Relaxed structures from a DFT study of interstitial Li at the C core of the basal 90° Shockley partial in SiC (P63mc)

They can include metastable forms and reference structures, such as a clean host or a free molecule. Learned potentials proposed many of the starting structures, and made any amorphous part.

The defect in the dipole's cell (C448LiSi448, charge -1), relaxed in r2SCAN:
897
Lattice="19.5304 -20.1947 -1.4829 17.7455 20.1947 1.5496 0 0 12.3107" pbc="T T T"
C 7.018 -2.927 -0.052
Si 5.323 -2.236 -0.078
C 19.09 -17.972 -0.023
Si 20.888 -17.348 -0.018
C 20.975 -15.453 0.002
C 15.684 -15.425 -0.01
Si 17.458 -14.802 -0.001
Si 22.768 -14.829 0.01
C 17.497 -12.909 0.017
C 22.81 -12.922 0.03
Si 15.735 -12.275 0.015
Si 21.039 -12.288 0.027
Si 26.384 -12.317 0.049
C 10.429 -10.409 0.023
C 15.737 -10.398 0.03
C 21.052 -10.393 0.041
Si 13.964 -9.776 0.03
Si 19.273 -9.762 0.039
C 8.65 -7.94 0.011
C 13.946 -7.901 0.045
Si 10.424 -7.341 0.036
Si 15.705 -7.265 0.049
C 31.81 -5.322 0.03
Si 6.943 -4.813 -0.016
Si 28.181 -4.579 0.036
C 33.728 -2.816 0
C 28.172 -2.604 0.001
Si 31.962 -2.153 -0.019
C 26.397 -10.398 0.054
Si 24.618 -9.75 0.051
C 19.255 -7.867 0.054
C 24.617 -7.833 0.063
C 29.971 -7.831 0.052
Si 21.027 -7.233 0.061
Si 26.401 -7.181 0.065
C 10.424 -5.496 0.056
C 15.665 -5.391 0.064
C 20.979 -5.343 0.079
C 26.387 -5.259 0.078
Si 12.167 -4.82 0.062
Si 17.41 -4.734 0.075
Si 22.746 -4.695 0.089
C 12.146 -2.97 0.089
C 17.318 -2.846 0.091
C 22.637 -2.802 0.117
Si 10.399 -2.356 0.111
Si 15.528 -2.228 0.092
Si 20.812 -2.19 0.106
Si 26.232 -2.077 0.129
C 15.361 -0.346 0.085
C 20.603 -0.306 0.124
Si 13.521 0.234 0.138
Si 18.798 0.317 0.105
C 10.377 -0.585 0.235
Si 24.057 0.37 0.188
C 25.85 -0.221 0.296
C 29.618 -0.196 1.303
C 7.958 -0.411 1.424
C 2.885 -0.319 1.435
Si 4.705 0.29 1.405
Si 31.406 0.385 1.428
Si 18.235 -17.335 1.518
C 23.643 -15.47 1.548
C 18.321 -15.443 1.536
Si 14.83 -14.775 1.532
Si 20.104 -14.814 1.543
Si 7.768 -7.331 1.542
C 7.777 -5.474 1.53
C 4.42 -2.869 1.472
C 30.996 -2.762 1.533
Si 7.858 -2.301 1.495
Si 2.694 -2.213 1.47
Si 34.66 -2.189 1.533
Si 29.208 -2.053 1.501
C 34.865 -0.294 1.497
Si 36.667 0.331 1.513
C 4.908 2.182 1.459
C 31.581 2.274 1.502
Si 6.748 2.766 1.467
Si 33.354 2.881 1.518
Si 28.166 3.024 1.525
C 6.803 4.678 1.507
C 28.178 4.872 1.541
Si 29.947 5.455 1.54
C 12.203 9.767 1.549
Si 10.427 10.43 1.543
C 15.796 12.303 1.533
C 21.102 12.29 1.541
Si 17.581 12.928 1.532
Si 22.875 12.902 1.543
Si 12.24 12.968 1.529
C 17.638 14.821 1.514
C 22.913 14.782 1.525
Si 14.094 15.48 1.508
Si 19.429 15.451 1.512
C 19.54 17.348 1.486
Si 17.798 17.993 1.483
C 14.855 -12.893 1.551
C 20.148 -12.915 1.561
C 25.481 -12.943 1.583
Si 13.09 -12.267 1.551
Si 18.381 -12.284 1.559
Si 23.708 -12.296 1.574
C 13.088 -10.402 1.565
C 18.389 -10.397 1.574
C 23.724 -10.39 1.586
Si 11.313 -9.797 1.565
Si 16.615 -9.766 1.573
Si 21.942 -9.756 1.584
Si 27.29 -9.752 1.595
C 11.305 -7.936 1.575
C 16.595 -7.88 1.589
C 21.932 -7.853 1.598
C 27.296 -7.822 1.601
Si 13.06 -7.291 1.588
Si 18.358 -7.246 1.595
Si 23.71 -7.212 1.605
Si 29.079 -7.176 1.589
C 13.035 -5.423 1.61
C 18.309 -5.362 1.613
C 23.673 -5.313 1.622
C 29.093 -5.24 1.577
Si 9.534 -4.876 1.576
Si 14.783 -4.769 1.611
Si 20.066 -4.717 1.622
Si 30.923 -4.664 1.565
Si 25.451 -4.648 1.628
C 9.532 -3.031 1.614
C 14.722 -2.906 1.635
C 19.959 -2.826 1.643
Si 12.965 -2.258 1.608
Si 18.153 -2.207 1.637
C 17.967 -0.323 1.648
Si 16.154 0.293 1.642
C 10.322 2.053 1.623
C 15.948 2.19 1.626
C 21.257 2.229 1.635
C 26.432 2.392 1.635
Si 12.236 2.639 1.614
Si 17.706 2.829 1.622
Si 22.992 2.878 1.639
C 12.2 4.602 1.589
C 17.617 4.72 1.601
C 22.925 4.763 1.607
Si 8.613 5.283 1.555
Si 13.995 5.29 1.589
Si 19.38 5.362 1.6
Si 24.665 5.436 1.594
C 8.628 7.217 1.552
C 13.979 7.213 1.572
C 19.339 7.256 1.581
C 24.644 7.306 1.577
C 29.953 7.323 1.559
Si 12.196 7.848 1.564
Si 17.556 7.874 1.574
Si 22.87 7.9 1.579
Si 28.18 7.928 1.562
C 17.549 9.766 1.557
C 22.857 9.772 1.565
Si 15.773 10.399 1.55
Si 21.09 10.402 1.558
Si 26.398 10.392 1.568
C 25.361 -2.748 1.664
Si 23.499 -2.158 1.662
C 12.934 -0.448 1.684
C 23.235 -0.279 1.713
Si 9.722 0.194 1.657
Si 21.436 0.337 1.669
Si 26.628 0.547 1.878
Si 28.832 0.55 2.806
Si 7.207 0.238 2.934
C 6.981 -2.967 3.024
Si 5.287 -2.254 3.021
Li 11.565 -0.69 2.952
C 5.434 -0.357 2.989
C 32.229 -0.265 2.981
Si 2.04 0.318 2.987
Si 34.026 0.347 3.03
C 7.587 2.123 3.041
C 2.219 2.211 3.004
C 29.007 2.397 3.043
Si 4.032 2.825 3.006
Si 30.764 2.945 3.047
Si 5.918 5.334 3.048
Si 16.772 15.461 3.049
C 16.884 17.359 3.027
C 19.088 -17.972 3.057
Si 20.885 -17.347 3.064
C 20.973 -15.452 3.081
C 15.684 -15.425 3.068
Si 17.458 -14.802 3.076
Si 22.767 -14.826 3.09
C 17.496 -12.909 3.094
C 22.809 -12.921 3.109
Si 15.734 -12.275 3.093
Si 21.038 -12.287 3.104
Si 26.382 -12.315 3.129
C 10.428 -10.408 3.1
C 15.736 -10.397 3.108
C 21.052 -10.393 3.119
C 26.396 -10.397 3.132
Si 13.964 -9.775 3.108
Si 19.273 -9.762 3.117
Si 24.618 -9.749 3.129
C 8.648 -7.938 3.086
C 13.946 -7.9 3.123
C 19.256 -7.867 3.132
C 24.618 -7.832 3.141
C 29.971 -7.83 3.129
Si 10.419 -7.333 3.107
Si 15.705 -7.263 3.132
Si 21.027 -7.233 3.139
Si 26.401 -7.181 3.143
C 10.404 -5.477 3.124
C 31.81 -5.322 3.107
Si 6.925 -4.837 3.056
Si 12.135 -4.788 3.133
Si 28.181 -4.579 3.113
C 33.729 -2.816 3.078
C 28.173 -2.604 3.078
Si 31.963 -2.153 3.059
C 34.197 2.238 3.055
Si 9.466 2.7 3.145
C 9.495 4.629 3.122
C 14.933 4.701 3.134
C 20.28 4.738 3.144
C 25.547 4.836 3.134
C 30.81 4.818 3.074
Si 11.303 5.266 3.117
Si 16.707 5.346 3.133
Si 22.033 5.384 3.141
Si 27.301 5.472 3.09
C 11.303 7.202 3.103
C 16.669 7.246 3.115
C 21.997 7.27 3.12
C 27.295 7.332 3.099
Si 9.525 7.855 3.092
Si 14.877 7.855 3.106
Si 20.219 7.884 3.116
Si 25.52 7.921 3.112
C 9.534 9.782 3.083
C 14.878 9.76 3.09
C 20.207 9.769 3.099
C 25.512 9.781 3.107
Si 13.101 10.406 3.085
Si 18.436 10.401 3.092
Si 23.738 10.396 3.101
C 13.124 12.321 3.07
C 18.455 12.297 3.074
C 23.74 12.27 3.086
Si 14.916 12.938 3.068
Si 20.232 12.92 3.075
C 14.97 14.835 3.05
C 20.283 14.809 3.056
Si 22.064 15.43 3.055
C 15.663 -5.387 3.153
C 20.979 -5.342 3.158
C 26.388 -5.259 3.156
Si 17.408 -4.733 3.156
Si 22.747 -4.695 3.167
C 12.054 -2.882 3.16
C 17.312 -2.843 3.179
C 22.637 -2.801 3.196
Si 10.226 -2.459 3.216
Si 15.52 -2.225 3.174
Si 20.812 -2.189 3.186
Si 26.233 -2.077 3.206
C 15.372 -0.339 3.227
C 20.603 -0.305 3.205
Si 13.574 0.282 3.181
Si 18.798 0.319 3.19
C 13.25 2.153 3.167
C 18.616 2.212 3.166
C 23.873 2.261 3.184
Si 15.021 2.811 3.155
Si 20.364 2.85 3.168
Si 25.572 2.974 3.172
Si 24.059 0.37 3.266
C 25.852 -0.221 3.374
C 9.711 -0.569 3.551
C 8.201 -0.56 4.263
C 29.618 -0.196 4.381
C 2.857 -0.319 4.542
Si 4.655 0.3 4.529
Si 31.406 0.385 4.506
C 17.979 19.889 4.538
Si 18.233 -17.334 4.597
C 23.64 -15.464 4.631
C 18.32 -15.442 4.613
Si 14.829 -14.775 4.609
Si 20.102 -14.812 4.622
C 14.854 -12.893 4.628
C 20.147 -12.913 4.639
Si 13.089 -12.267 4.628
Si 18.38 -12.284 4.637
C 13.086 -10.402 4.642
Si 11.312 -9.795 4.639
C 11.301 -7.932 4.646
Si 7.763 -7.343 4.621
C 7.768 -5.49 4.609
Si 30.923 -4.664 4.643
C 4.406 -2.882 4.565
C 30.996 -2.762 4.61
Si 7.837 -2.393 4.566
Si 2.684 -2.216 4.56
Si 34.66 -2.189 4.612
Si 29.209 -2.053 4.578
C 34.864 -0.295 4.576
Si 36.664 0.33 4.596
C 4.889 2.192 4.555
C 31.581 2.274 4.579
Si 6.728 2.79 4.57
Si 33.354 2.881 4.595
Si 28.166 3.024 4.603
C 6.795 4.692 4.598
C 28.178 4.872 4.618
Si 8.609 5.291 4.645
Si 29.947 5.455 4.618
C 8.627 7.221 4.634
C 29.953 7.323 4.636
Si 12.198 7.85 4.639
Si 28.179 7.929 4.639
C 12.203 9.768 4.625
C 17.548 9.767 4.634
C 22.856 9.771 4.641
Si 10.427 10.431 4.62
Si 15.772 10.399 4.626
Si 21.087 10.399 4.636
Si 26.398 10.392 4.644
C 15.796 12.303 4.609
C 21.097 12.285 4.618
Si 17.58 12.927 4.609
Si 22.868 12.894 4.621
Si 12.24 12.968 4.606
C 17.637 14.82 4.592
C 22.899 14.769 4.604
Si 14.095 15.48 4.586
Si 19.427 15.45 4.591
C 19.538 17.347 4.568
Si 17.796 17.992 4.562
C 25.48 -12.939 4.664
Si 23.706 -12.293 4.653
C 18.389 -10.396 4.652
C 23.723 -10.389 4.664
Si 16.615 -9.766 4.651
Si 21.942 -9.756 4.662
Si 27.29 -9.75 4.673
C 16.595 -7.88 4.668
C 21.932 -7.853 4.676
C 27.296 -7.821 4.679
Si 13.054 -7.285 4.656
Si 18.358 -7.245 4.674
Si 23.71 -7.212 4.682
Si 29.079 -7.175 4.667
C 13.018 -5.407 4.672
C 18.309 -5.36 4.692
C 23.673 -5.313 4.7
C 29.093 -5.24 4.654
Si 9.531 -4.917 4.681
Si 14.759 -4.75 4.684
Si 20.066 -4.716 4.7
Si 25.452 -4.648 4.705
C 14.659 -2.859 4.704
C 19.958 -2.824 4.723
C 25.362 -2.747 4.742
Si 12.869 -2.261 4.725
Si 18.152 -2.203 4.718
Si 23.501 -2.157 4.739
C 17.973 -0.317 4.739
Si 16.167 0.307 4.745
Si 21.44 0.338 4.747
C 10.479 2.099 4.711
C 15.951 2.2 4.704
C 21.259 2.23 4.712
C 26.432 2.392 4.713
Si 12.3 2.75 4.692
Si 17.71 2.836 4.7
Si 22.993 2.879 4.716
C 12.229 4.657 4.665
C 17.618 4.725 4.677
C 22.925 4.764 4.684
Si 14.014 5.318 4.667
Si 19.381 5.365 4.677
Si 24.666 5.436 4.671
C 13.987 7.229 4.65
C 19.34 7.258 4.657
C 24.644 7.306 4.654
Si 17.556 7.875 4.651
Si 22.87 7.899 4.656
C 9.518 -3.089 4.756
C 12.569 -0.372 4.751
C 23.238 -0.279 4.79
Si 10.621 0.216 4.96
Si 26.629 0.547 4.955
Si 7.451 0.21 5.888
Si 28.832 0.55 5.883
C 5.577 -0.357 6.005
C 19.085 -17.97 6.137
Si 20.882 -17.343 6.144
C 15.684 -15.425 6.145
Si 6.925 -4.851 6.142
C 6.984 -2.983 6.114
Si 5.308 -2.253 6.091
Si 31.962 -2.153 6.137
C 32.228 -0.265 6.059
Si 2.029 0.322 6.08
Si 34.024 0.347 6.109
C 7.659 2.112 6.079
C 2.213 2.215 6.089
C 34.195 2.238 6.134
C 29.007 2.397 6.12
Si 4.027 2.833 6.093
Si 30.764 2.945 6.125
Si 5.915 5.341 6.133
C 13.123 12.322 6.148
Si 14.916 12.938 6.145
C 14.97 14.835 6.128
C 20.278 14.804 6.136
Si 22.058 15.421 6.139
Si 16.772 15.461 6.128
C 16.883 17.359 6.107
C 20.971 -15.449 6.16
Si 17.457 -14.801 6.154
Si 22.764 -14.823 6.169
C 17.496 -12.908 6.172
C 22.808 -12.918 6.187
Si 15.733 -12.275 6.17
Si 21.037 -12.286 6.183
Si 26.384 -12.314 6.207
C 10.429 -10.409 6.176
C 15.735 -10.397 6.185
C 21.051 -10.392 6.196
C 26.398 -10.396 6.21
Si 13.962 -9.773 6.182
Si 19.273 -9.761 6.195
Si 24.619 -9.749 6.207
C 8.647 -7.944 6.165
C 13.943 -7.895 6.194
C 19.257 -7.867 6.21
C 24.618 -7.832 6.219
C 29.972 -7.829 6.207
Si 10.421 -7.35 6.19
Si 15.701 -7.257 6.204
Si 21.028 -7.233 6.217
Si 26.401 -7.18 6.221
C 10.413 -5.503 6.212
C 15.653 -5.376 6.221
C 20.98 -5.342 6.235
C 26.388 -5.259 6.234
C 31.81 -5.322 6.185
Si 12.141 -4.811 6.223
Si 17.402 -4.729 6.23
Si 22.748 -4.695 6.245
Si 28.182 -4.579 6.191
C 17.293 -2.837 6.247
C 33.728 -2.816 6.156
C 28.173 -2.604 6.156
Si 15.493 -2.219 6.247
C 13.248 2.165 6.241
C 18.621 2.216 6.243
Si 9.531 2.698 6.221
Si 15.025 2.811 6.234
Si 20.367 2.853 6.246
Si 25.573 2.974 6.249
C 9.516 4.63 6.195
C 14.936 4.705 6.211
C 20.281 4.74 6.221
C 25.547 4.836 6.212
C 30.809 4.818 6.152
Si 11.316 5.286 6.199
Si 16.71 5.348 6.211
Si 22.034 5.385 6.219
Si 27.301 5.471 6.168
C 11.306 7.213 6.182
C 16.67 7.248 6.193
C 21.998 7.271 6.198
C 27.295 7.332 6.177
Si 9.526 7.861 6.172
Si 14.881 7.864 6.186
Si 20.22 7.884 6.194
Si 25.52 7.92 6.189
C 9.535 9.786 6.161
C 14.879 9.766 6.168
C 20.206 9.768 6.177
C 25.511 9.78 6.184
Si 13.102 10.408 6.162
Si 18.435 10.4 6.17
Si 23.736 10.391 6.179
C 18.453 12.296 6.152
C 23.735 12.263 6.164
Si 20.229 12.917 6.153
C 12.082 -2.927 6.257
C 22.639 -2.801 6.273
Si 10.314 -2.399 6.306
Si 20.815 -2.188 6.263
Si 26.234 -2.076 6.284
C 15.274 -0.335 6.263
C 20.611 -0.304 6.283
Si 13.429 0.274 6.282
Si 18.811 0.323 6.266
Si 24.061 0.37 6.343
C 23.873 2.262 6.262
C 25.853 -0.22 6.451
C 9.882 -0.566 6.609
C 8.299 -0.553 7.301
C 29.617 -0.196 7.458
C 4.422 -2.874 7.639
Si 7.889 -2.385 7.626
Si 2.699 -2.214 7.634
C 2.909 -0.318 7.6
Si 4.742 0.295 7.571
Si 31.405 0.385 7.584
C 4.919 2.188 7.617
Si 6.767 2.768 7.627
Si 17.793 17.993 7.645
C 17.973 19.889 7.625
Si 18.232 -17.332 7.675
C 23.644 -15.468 7.702
C 18.319 -15.441 7.692
Si 14.829 -14.776 7.687
Si 20.101 -14.811 7.7
C 14.855 -12.894 7.706
C 20.146 -12.913 7.717
C 25.481 -12.943 7.738
Si 13.091 -12.268 7.705
Si 18.379 -12.283 7.715
Si 23.708 -12.295 7.73
C 13.088 -10.404 7.718
C 18.388 -10.396 7.729
C 23.724 -10.389 7.742
Si 11.314 -9.801 7.719
Si 16.614 -9.765 7.727
Si 21.942 -9.756 7.739
C 11.305 -7.942 7.727
C 16.593 -7.877 7.74
Si 7.767 -7.342 7.701
Si 13.058 -7.294 7.737
Si 18.357 -7.245 7.749
Si 29.08 -7.175 7.745
C 7.779 -5.488 7.689
C 29.093 -5.24 7.732
Si 30.923 -4.664 7.721
C 30.996 -2.762 7.688
Si 34.658 -2.189 7.691
Si 29.208 -2.053 7.656
C 34.861 -0.294 7.656
Si 36.66 0.332 7.676
C 31.58 2.274 7.657
Si 33.353 2.882 7.673
Si 28.166 3.024 7.681
C 6.809 4.68 7.665
C 12.238 4.669 7.744
C 28.178 4.872 7.696
Si 8.62 5.286 7.72
Si 14.021 5.325 7.746
Si 24.666 5.436 7.749
Si 29.947 5.454 7.695
C 8.63 7.22 7.71
C 13.991 7.235 7.728
C 19.341 7.258 7.736
C 24.644 7.306 7.732
C 29.953 7.323 7.714
Si 12.201 7.856 7.719
Si 17.558 7.876 7.73
Si 22.869 7.898 7.734
Si 28.18 7.928 7.716
C 12.204 9.772 7.704
C 17.549 9.768 7.712
C 22.856 9.77 7.72
Si 10.428 10.434 7.698
Si 15.773 10.401 7.705
Si 21.087 10.398 7.714
Si 26.397 10.388 7.722
C 15.796 12.304 7.688
C 21.096 12.283 7.696
Si 17.58 12.927 7.688
Si 22.868 12.889 7.7
Si 12.24 12.969 7.685
C 17.636 14.82 7.671
C 22.899 14.762 7.684
Si 19.426 15.449 7.672
Si 14.095 15.48 7.664
C 19.534 17.345 7.653
Si 27.291 -9.749 7.751
C 21.932 -7.853 7.753
C 27.297 -7.821 7.757
Si 23.71 -7.212 7.76
C 13.027 -5.424 7.754
C 18.307 -5.359 7.765
C 23.674 -5.313 7.778
Si 9.546 -4.91 7.757
Si 14.762 -4.752 7.764
Si 20.065 -4.716 7.775
Si 25.452 -4.648 7.783
C 9.561 -3.082 7.817
C 14.669 -2.862 7.785
C 19.955 -2.824 7.794
C 25.363 -2.747 7.819
Si 12.882 -2.259 7.805
Si 18.147 -2.203 7.786
Si 23.502 -2.157 7.817
C 17.958 -0.318 7.792
Si 16.143 0.305 7.789
Si 21.444 0.339 7.824
C 10.514 2.088 7.789
C 15.954 2.2 7.774
C 21.26 2.231 7.791
C 26.432 2.392 7.791
Si 12.313 2.763 7.778
Si 17.712 2.835 7.776
Si 22.994 2.88 7.794
C 17.62 4.726 7.755
C 22.925 4.764 7.762
Si 19.382 5.365 7.755
C 12.61 -0.376 7.856
C 23.24 -0.279 7.868
Si 10.729 0.187 8.036
Si 26.629 0.547 8.034
Si 7.512 0.208 8.969
Si 28.831 0.55 8.962
C 5.617 -0.355 9.076
C 32.226 -0.265 9.138
Si 2.053 0.321 9.141
C 7.684 2.109 9.149
C 19.089 -17.971 9.211
Si 20.887 -17.345 9.215
C 20.973 -15.451 9.235
C 15.684 -15.425 9.224
Si 17.457 -14.802 9.232
Si 22.767 -14.827 9.244
Si 15.734 -12.276 9.248
C 8.649 -7.943 9.245
Si 6.94 -4.836 9.218
C 7.018 -2.963 9.184
C 33.726 -2.816 9.234
C 28.172 -2.604 9.234
Si 5.334 -2.247 9.163
Si 31.961 -2.153 9.215
Si 34.022 0.348 9.187
C 2.222 2.214 9.158
C 34.194 2.238 9.212
C 29.007 2.397 9.198
Si 4.039 2.828 9.158
Si 30.764 2.945 9.203
C 30.809 4.818 9.229
Si 5.92 5.333 9.203
Si 27.301 5.472 9.246
Si 9.528 7.862 9.248
C 9.535 9.787 9.238
C 14.88 9.767 9.247
Si 13.102 10.409 9.241
Si 18.436 10.4 9.249
C 13.123 12.322 9.226
C 18.454 12.296 9.231
C 23.739 12.264 9.242
Si 14.916 12.938 9.224
Si 20.231 12.918 9.232
C 14.97 14.835 9.207
C 20.283 14.806 9.214
Si 22.064 15.425 9.216
Si 16.771 15.461 9.206
C 16.881 17.359 9.186
C 17.496 -12.909 9.25
C 22.809 -12.921 9.263
Si 21.038 -12.287 9.26
Si 26.384 -12.315 9.282
C 10.429 -10.41 9.256
C 15.737 -10.399 9.262
C 21.052 -10.392 9.274
C 26.397 -10.397 9.287
Si 13.964 -9.778 9.261
Si 19.273 -9.762 9.272
Si 24.619 -9.749 9.284
C 13.947 -7.903 9.272
C 19.256 -7.867 9.286
C 24.618 -7.832 9.296
C 29.972 -7.83 9.285
Si 10.424 -7.35 9.268
Si 15.703 -7.261 9.281
Si 21.027 -7.233 9.293
Si 26.401 -7.181 9.299
C 10.421 -5.508 9.287
C 15.659 -5.381 9.297
C 20.979 -5.342 9.311
C 26.388 -5.259 9.312
C 31.809 -5.322 9.263
Si 12.15 -4.817 9.301
Si 17.406 -4.731 9.306
Si 22.747 -4.695 9.321
Si 28.181 -4.579 9.269
C 12.105 -2.94 9.332
C 17.307 -2.841 9.322
C 22.638 -2.801 9.349
Si 15.514 -2.223 9.323
Si 20.812 -2.189 9.337
C 15.329 -0.338 9.324
Si 18.801 0.32 9.333
C 13.268 2.168 9.315
C 18.617 2.214 9.319
C 23.873 2.262 9.34
Si 9.56 2.686 9.297
Si 15.033 2.813 9.312
Si 20.364 2.852 9.323
Si 25.572 2.974 9.327
C 9.525 4.627 9.268
C 14.942 4.708 9.289
C 20.28 4.739 9.3
C 25.547 4.836 9.29
Si 11.32 5.289 9.278
Si 16.712 5.35 9.29
Si 22.033 5.384 9.297
C 11.308 7.216 9.259
C 16.672 7.249 9.271
C 21.997 7.27 9.277
C 27.296 7.332 9.254
Si 14.883 7.865 9.265
Si 20.219 7.884 9.273
Si 25.521 7.919 9.268
C 20.206 9.768 9.256
C 25.512 9.779 9.263
Si 23.738 10.392 9.257
Si 10.342 -2.394 9.382
Si 26.233 -2.076 9.362
C 20.605 -0.305 9.353
Si 13.513 0.271 9.351
Si 24.06 0.37 9.422
C 25.853 -0.22 9.53
C 9.966 -0.555 9.669
C 8.332 -0.537 10.413
C 29.616 -0.196 10.537
Si 4.745 0.294 10.635
C 4.428 -2.871 10.706
Si 7.925 -2.364 10.709
Si 2.704 -2.212 10.704
Si 29.208 -2.053 10.734
C 2.91 -0.317 10.668
C 34.865 -0.294 10.73
Si 36.666 0.332 10.747
Si 31.404 0.385 10.662
C 4.92 2.187 10.685
C 31.58 2.275 10.735
Si 6.764 2.764 10.691
C 6.809 4.679 10.735
C 17.638 14.82 10.748
Si 14.094 15.48 10.742
Si 19.428 15.451 10.748
C 19.54 17.347 10.724
Si 17.798 17.993 10.719
C 17.987 19.89 10.693
Si 18.235 -17.334 10.751
C 23.646 -15.472 10.779
C 18.321 -15.442 10.769
Si 14.83 -14.775 10.765
Si 20.104 -14.813 10.776
C 14.855 -12.894 10.784
C 20.147 -12.914 10.795
C 25.482 -12.945 10.814
Si 13.091 -12.268 10.784
Si 18.381 -12.284 10.792
Si 23.709 -12.297 10.807
C 13.089 -10.403 10.798
C 18.389 -10.397 10.807
C 23.724 -10.391 10.819
Si 11.314 -9.8 10.798
Si 16.615 -9.767 10.805
Si 21.942 -9.757 10.817
Si 27.29 -9.751 10.828
C 11.306 -7.94 10.808
C 16.595 -7.881 10.818
C 21.932 -7.853 10.831
C 27.296 -7.822 10.834
Si 7.769 -7.333 10.779
Si 13.062 -7.299 10.814
Si 18.358 -7.246 10.826
Si 23.71 -7.212 10.838
Si 29.079 -7.176 10.823
C 7.784 -5.477 10.769
C 13.037 -5.436 10.829
C 18.31 -5.361 10.842
C 29.093 -5.24 10.81
Si 9.556 -4.903 10.828
Si 14.771 -4.759 10.841
Si 30.922 -4.664 10.799
C 30.995 -2.762 10.766
Si 34.66 -2.189 10.767
Si 33.353 2.882 10.752
Si 28.166 3.024 10.759
C 12.243 4.669 10.821
C 17.618 4.723 10.835
C 22.925 4.763 10.84
C 28.178 4.872 10.774
Si 8.618 5.29 10.786
Si 14.021 5.322 10.824
Si 19.38 5.364 10.835
Si 24.665 5.436 10.827
Si 29.947 5.454 10.773
C 8.629 7.222 10.783
C 13.992 7.233 10.805
C 19.34 7.257 10.815
C 24.644 7.306 10.811
C 29.953 7.323 10.792
Si 12.201 7.853 10.799
Si 17.556 7.874 10.809
Si 22.87 7.899 10.812
Si 28.18 7.928 10.795
C 12.204 9.77 10.782
C 17.549 9.767 10.791
C 22.857 9.771 10.799
Si 10.428 10.432 10.777
Si 15.773 10.399 10.785
Si 21.089 10.4 10.792
Si 26.398 10.389 10.801
C 15.796 12.303 10.767
C 21.1 12.286 10.774
Si 17.581 12.927 10.766
Si 22.873 12.895 10.777
Si 12.24 12.968 10.763
C 22.91 14.771 10.76
C 23.673 -5.313 10.855
Si 20.067 -4.717 10.853
Si 25.451 -4.648 10.861
C 9.584 -3.088 10.884
C 14.697 -2.874 10.859
C 19.96 -2.826 10.872
C 25.361 -2.748 10.897
Si 12.918 -2.266 10.871
Si 18.155 -2.205 10.864
Si 23.499 -2.158 10.894
C 12.739 -0.387 10.876
C 17.974 -0.321 10.867
C 23.235 -0.279 10.945
Si 16.165 0.298 10.865
Si 21.436 0.337 10.901
C 10.538 2.093 10.862
C 15.95 2.194 10.856
C 21.257 2.229 10.868
C 26.432 2.392 10.869
Si 12.319 2.761 10.853
Si 17.707 2.832 10.856
Si 22.992 2.878 10.872
Si 10.912 0.184 11.06
Si 26.628 0.547 11.112
Si 28.831 0.55 12.04
Si 7.491 0.216 12.084
C 5.58 -0.35 12.152
C 32.229 -0.265 12.214
Si 2.048 0.32 12.211
C 7.657 2.122 12.22
C 2.223 2.212 12.232
Si 4.04 2.824 12.231
Si 34.025 0.347 12.263
C 34.196 2.238 12.288
C 29.007 2.397 12.276
Si 9.513 2.703 12.335
Si 30.764 2.945 12.281
C 9.51 4.636 12.332
C 30.809 4.818 12.307
Si 5.921 5.33 12.277
Si 27.301 5.471 12.324
C 11.306 7.206 12.338
C 16.668 7.244 12.35
C 27.295 7.332 12.333
Si 9.527 7.856 12.325
Si 14.878 7.857 12.345
Si 25.52 7.92 12.346
C 9.535 9.783 12.316
C 14.878 9.762 12.327
C 20.207 9.769 12.334
C 25.512 9.78 12.341
Si 13.102 10.406 12.32
Si 18.437 10.401 12.327
Si 23.739 10.395 12.335
C 13.124 12.321 12.304
C 18.456 12.297 12.308
C 23.741 12.268 12.32
Si 14.916 12.938 12.302
Si 20.233 12.921 12.309
C 14.97 14.835 12.284
C 20.286 14.809 12.29
Si 22.068 15.431 12.29
Si 16.772 15.461 12.283
C 16.883 17.359 12.26
C 13.243 2.135 12.399
C 18.616 2.211 12.399
C 23.872 2.261 12.417
Si 15.012 2.795 12.396
Si 20.363 2.85 12.402
Si 25.572 2.974 12.405
C 14.932 4.694 12.369
C 20.28 4.737 12.377
C 25.547 4.836 12.367
Si 11.311 5.272 12.354
Si 16.705 5.342 12.37
Si 22.032 5.384 12.375
C 21.997 7.27 12.354
Si 20.22 7.884 12.351
C 17.984 19.889 13.767
